{"compound": "F_i in amorphous InGaZnO₄ with a low mass density of 5.53 g/cm³", "system": "Fermi level at the conduction band edge, relative to ½F₂", "method": "DD-PBE0", "remark": "a learned potential made the glass; not checked against measurements", "standard deviation over sites of the formation energy (charge -1) [eV]": 0.31}
{"compound": "Cl on O's site in amorphous In-Ga-Zn oxide (In:Ga:Zn = 1:3:2)", "system": "Fermi level at the conduction band minimum, against ½Cl2 and ½O2", "method": "HISS", "remark": "a learned potential made the glass; not checked against measurements", "standard deviation over sites of the formation energy (charge +1) [eV]": 0.32}
{"compound": "an O vacancy holding one H in amorphous In-Ga-Zn oxide (In:Ga:Zn = 3:2:1)", "system": "Fermi level at the conduction band minimum, against ½O2 and ½H2", "method": "HSE06 (relaxed in HSE06)", "remark": "a learned potential made the glass; not checked against measurements", "standard deviation over sites of the formation energy (charge +1) [eV]": 0.29}
{"compound": "O vacancy with one H inside, in amorphous InGaO (cation ratio In:Ga = 2:1)", "system": "EF = CBM, chemical-potential references ½O₂, ½H₂", "method": "DD-PBE0", "remark": "a learned potential made the glass; not checked against measurements", "standard deviation over sites of the formation energy (charge +1) [eV]": 0.36}
{"compound": "O interstitial in amorphous Ga-Zn-O (Ga:Zn = 1:5)", "system": "Fermi level at the conduction band edge, relative to ½O₂", "method": "HISS", "remark": "a learned potential made the glass; not checked against measurements, and a related check on crystals missed", "standard deviation over sites of the formation energy (charge 0) [eV]": 0.15, "standard deviation over sites of the formation energy (charge -2) [eV]": 0.22}
{"compound": "V_O in amorphous In-Ga-Zn-O (In:Ga:Zn = 2:1:2 at. ratio)", "system": "Fermi level at the conduction band edge, relative to ½O₂", "method": "HSE06 (relaxed in HSE06)", "remark": "a learned potential made the glass; not checked against measurements", "standard deviation over sites of the formation energy (charge +2) [eV]": 0.65}
{"compound": "V_O in amorphous In-Ga-Zn-O (In:Ga:Zn = 3:1:1 at. ratio)", "system": "Fermi level at the conduction band edge, relative to ½O₂", "method": "HSE06 (relaxed in HSE06)", "remark": "a learned potential made the glass; not checked against measurements", "standard deviation over sites of the formation energy (charge +2) [eV]": 0.68}
{"compound": "one N atom replacing one O atom in amorphous In-Ga-Zn oxide (In:Ga:Zn atomic ratio 5:1:6)", "system": "EF = CBM, chemical-potential references ½N₂, ½O₂", "method": "DD-PBE0", "remark": "a learned potential made the glass; not checked against measurements, and a related check on crystals missed", "standard deviation over sites of the formation energy (charge +1) [eV]": 0.50, "standard deviation over sites of the formation energy (charge -1) [eV]": 0.30}